DFT results

Q: What does rev-vdW-DF2 give for AlH3Cl adsorbed on the Al/Ru termination of RuAl(110)?
A: The Bader net charge Q_ads is -0.12 e, the work function change upon adsorption at one adsorbate per 1.01 nm² is 0.30 eV and the highest-frequency harmonic mode of the adsorbate is 1723 cm-1.

Task: estimate the r2SCAN+rVV10 result for Hf(MeCp)2Me(OMe) adsorbed on bare Ru(0001) (coverage 0.63 per nm², intact) (remark: partly dissociated, with a bond stretched by over 18%; at best metastable, as a reacted form is lower in r2SCAN+rVV10).
Answer: sum of the net atomic Bader charges over the adsorbate -0.05 e

Q: What does rev-vdW-DF2 give for adsorbed NH3 on Rh(111) bearing 1.3 preadsorbed 1,1,1,5,5,5-hexafluoroacetylacetonate (hfac) groups per nm² (1.57 nm² cell, hfac: hexafluoroacetylacetonate)?
A: The Bader net charge Q_ads is 0.26 e, the ΔΦ_ads is -0.33 eV and the highest-frequency harmonic mode of the adsorbate is 3426 cm-1.

Q: What does r2SCAN+rVV10 give for SiHCl3 adsorbed on 4H-SiC(0001), with one H on each top Si atom (coverage 1.02 per nm², intact)?
A: The sum of the net atomic Bader charges over the adsorbate is -0.01 e and the vacuum level shift upon adsorption is -0.29 eV.

Task: estimate the rev-vdW-DF2 result for Mo(CH3NCH2)(N(CH3)2) adsorbed on Mo/Si-terminated tetragonal MoSi2(110).
Answer: Bader net charge Q_ads -0.44 e, work function change upon adsorption at one adsorbate per 1.25 nm² -0.89 eV and highest-frequency harmonic mode of the adsorbate 3022 cm-1

Task: estimate the rev-vdW-DF2 result for Hf(CH3O)(MeCp)(CH3) adsorbed on Si-terminated HfSi(210) (axes b < c < a).
Answer: Bader net charge Q_ads 0.04 e, work function change upon adsorption at one adsorbate per 2.14 nm² -0.60 eV and highest-frequency harmonic mode of the adsorbate 3151 cm-1

Q: What does r2SCAN+rVV10 give for Ge(100)-(2×1) with one OH and one H on each dimer (OH all on the same side of the row) and adsorbed Cl2 (molecular adsorption, coverage 0.78 nm⁻²) (remark: at best metastable, as a reacted form is lower in r2SCAN+rVV10)?
A: The sum of the net atomic Bader charges over the adsorbate is -0.12 e and the vacuum level shift upon adsorption is 0.23 eV.

Task: estimate the rev-vdW-DF2 result for CH2OH adsorbed on Ir(211) with an F precoverage of 12.8 nm⁻² (in-plane cell area 1.09 nm²).
Answer: Bader net charge Q_ads 0.37 e, ΔΦ_ads -0.13 eV and highest-frequency harmonic mode of the adsorbate 3148 cm-1

Task: estimate the r2SCAN+rVV10 result for Ru(EtCp)2 adsorbed on bare anatase TiO2(101) (coverage 0.52 per nm², intact) (remark: the gap nearly closes, so it's sensitive to the cell and method).
Answer: sum of the net atomic Bader charges over the adsorbate 0.05 e and vacuum level shift upon adsorption -0.28 eV

Task: estimate the rev-vdW-DF2 result for an adsorbed H atom on the Si-terminated Mo3Si(110) surface precovered with 14.8 N atoms/nm² (in-plane cell area 1.35 nm²) (remark: the surface itself rearranges; the layer rearranges into a lower form than its reference; the layer has a lower arrangement that the search missed; may include a further rebuilding of the surface).
Answer: Bader net charge Q_ads -0.64 e and highest-frequency harmonic mode of the adsorbate 2156 cm-1

Q: What does r2SCAN+rVV10 give for MoO2Cl2 adsorbate on Si(111) with a complete Si–F termination layer (molecular adsorption, coverage 0.87 nm⁻²) (remark: an idealized termination)?
A: The sum of the net atomic Bader charges over the adsorbate is 0.02 e and the vacuum level shift upon adsorption is -0.58 eV.

Task: estimate the rev-vdW-DF2 result for Pt(CH3)(CO)2(ads) on Pt(111) (remark: a ligand is bound by another atom than usual).
Answer: Bader net charge Q_ads -0.15 e, work function change upon adsorption at one adsorbate per 1.29 nm² -0.13 eV and highest-frequency harmonic mode of the adsorbate 3065 cm-1